Computed values

With PBEsol ΔSCF on HSE06 geometries, we obtain for a Zr atom (bonded to 1 N at 2.02 Å and 7 O at 2.12 to 2.54 Å; bonded to the added N; 1.4 Å into the orthorhombic Hf0.5Zr0.5O2 from the interface) at an O vacancy with added N (charge +1; 0.6 Å into the orthorhombic Hf0.5Zr0.5O2 from the interface) in a stack of orthorhombic Hf0.5Zr0.5O2(100) film on an amorphous SiO2 substrate (remark: atoms' shifts narrowly missed their lab check; one small model of the interface; the alloy is an ordered stand-in; includes a wider rearrangement of the stack) a Zr 3d core-level shift relative to the same atom in the defect-free structure of 0.04 eV, an initial-state component of the Zr 3d CLS vs. the same atom in the defect-free cell of 0.18 eV and a final-state term of ΔEB(Zr 3d) relative to the same atom in the defect-free model of -0.14 eV.
Calculations on a complex of Hf replacing La and Zr replacing La in hexagonal La2O3 (charge +2, on the O site with 4 La at 2.37 to 2.45 Å, atom: Zr with 5 O at 2.01 to 2.16 Å, part of the defect) with PBEsol ΔSCF on r2SCAN geometries (remark: such values missed their lab check, which had only other elements) yield a Zr 3d XPS chemical shift vs. Zr on the La site (q = +1) of -0.07 eV.
Calculations on a complex of Hf replacing Zr and a native O interstitial in monoclinic ZrO2 (P2_1/c, no. 14) (charge +2, atom: Zr with 8 O at 2.05 to 2.29 Å, 2.3 Å from the defect) with r2SCAN ΔSCF (remark: such values missed their lab check, which had only other elements) yield a Zr 3d core-level binding energy shift from the defect-free crystal of 0.63 eV, a Zr 3d BE shift due to initial-state effects, relative to the perfect lattice of 0.64 eV and a final-state term of the Zr 3d CLS (referenced to the defect-free bulk) of -0.01 eV.
With HSE06 ΔSCF on r2SCAN geometries, we obtain for a complex of Y replacing Zr and a vacancy on the O sublattice in ZrSiO4 (I4_1/amd, no. 141) (charge +1, atom: Zr with 7 O at 2.07 to 2.40 Å, 2.4 Å from the defect) (remark: such values missed their lab check, which had only other elements) a Zr 3d core-level binding energy shift from the defect-free crystal of 0.53 eV.
Calculations on a complex of Sc replacing Al and Zr replacing Al in wurtzite AlN (charge +1, atom: Zr with 4 N at 2.03 to 2.06 Å, part of the defect) with PBEsol ΔSCF on r2SCAN geometries (remark: such values missed their lab check, which had only other elements) yield a Zr 3d XPS chemical shift vs. Zr on the Al site (q = +1) of -0.08 eV.
With PBEsol ΔSCF on HSE06 geometries, we obtain for a Zr atom (bonded to 6 O at 2.01 to 2.24 Å; 2.4 Å from the defect's centre; 1.5 Å into the orthorhombic Hf0.5Zr0.5O2 from the interface) at an O vacancy (charge +2; at the interface) in a stack of orthorhombic Hf0.5Zr0.5O2(100) film on an amorphous Al2O3 substrate (remark: atoms' shifts narrowly missed their lab check; one small model of the interface; the alloy is an ordered stand-in) a Zr 3d core-level shift relative to the same atom in the defect-free structure of 0.12 eV, an initial-state component of the Zr 3d CLS vs. the same atom in the defect-free cell of 0.05 eV and a final-state term of ΔEB(Zr 3d) relative to the same atom in the defect-free model of 0.07 eV.
Calculations on a complex of C replacing O and Ga replacing Hf in HfZrO4 (Pc, no. 7) (polar orthorhombic phase, Hf and Zr in alternate (001) planes, charge +1, on the O site with 2 Hf at 2.12 to 2.24 Å and 2 Zr at 2.15 to 2.26 Å, atom: Zr with 6 O at 2.03 to 2.27 Å and 1 C at 2.36 Å, 2.3 Å from the defect) with PBEsol ΔSCF on r2SCAN geometries (remark: such values missed their lab check, which had only other elements) yield a Zr 3d core-level binding energy shift from the defect-free crystal of -0.54 eV.